Crystal & Space group & Functional & Remark & Result \\
\hline
MnIr2 & C2/m & MACE-MPA-0 (machine-learned potential) & not the ground state & Hill shear modulus 128.0 GPa; polycrystalline Young's modulus (Hill) 311.1 GPa; ν$_{VRH}$ 0.215; longitudinal sound velocity v$_{l}$ (polycrystalline) 4.459 km/s; transverse acoustic velocity v$_{T}$ in polycrystalline form 2.686 km/s; Debye temperature derived from elastic moduli 369.5 K \\
Zn$_{2}$Mg$_{4}$Se$_{5}$Te & #156 & PET-MAD-S 1.6 (machine-learned potential) & - & Hill shear modulus 19.03 GPa; polycrystalline Young's modulus (Hill) 50.40 GPa; stiffness matrix element C11 74.59 GPa; stiffness matrix element C12 35.12 GPa; stiffness matrix element C13 30.94 GPa; stiffness matrix element C33 88.25 GPa \\